Calculated properties

Q: What does r2SCAN give for La2Ni3CuSi4 (P-4m2)?
A: The incompressibility is 127 GPa.